Computed values

| Formula | Space group | System | Theory | Remark | Result |
|---|---|---|---|---|---|
| Ta2Nb2C3 | R3m | Hf substituting for Ta (3-fold site), 1 in 8 | PBEsol | - | energy of substitution -0.33 eV |
| RuCoSi2 | P21 | (100) surface, 4.6 Å film | LDA | doubtful | workfunction 4.75 eV |